Compound  Symmetry  Case  Method  Remark  Lowest zone-center optical phonon frequency (negative if imaginary) [1/cm]
MgZnO2  P-4m2  +1.8% shear strain between [110] and [001]  DFT-PBEsol  -  111.0
PtCuNi  F-43m  -  DFT-PBE  -  139.1
tetragonal TiSc2SrO6  P4/mmm, No. 123  -  MACE-MPA-0 (machine-learned potential)  -  -327.9
orthorhombic AlIn2N3  Imm2, No. 44  uniaxial strain ∥ [001]: -3.6%  DFT-PBEsol  -  113.0
Ag2HfMoF12  Cmmm  -  rev-vdW-DF2  doubtful  -43.01
monoclinic Al8Cu3Rh  C2, No. 5  -  MACE-MPA-0 (machine-learned potential)  -  91.87
cubic Rh3YC  Pm-3m, No. 221  uniaxial strain ∥ [111]: +3%  DFT-PBE  -  90.43
hexagonal ordered In0.5Ga0.5S  P-6m2, No. 187  -  MACE-MPA-0+D3(BJ) (machine-learned potential)  -  17.10